According to r2SCAN+rVV10 on rescaled PBEsol geometries, the densely packed B-step with triangular microfacets on the Ti termination of the (111) surface of titanium mononitride (TiN) in Fm-3m ((221) vicinal, 8.6 Å terraces, step height 1 layer, no reconstruction, 2nd-lowest-energy edge termination (PBEsol, midpoint μ), min. CN = 2 at Ti, N deficit 0.33 atoms/period vs bulk + terraces) (remark: run without spin, though a magnetic state lies lower; such dipoles came out smaller than the few measured ones) has a step-edge dipole p_step per unit cell along the step (positive if the work function drops) of 0.551 D.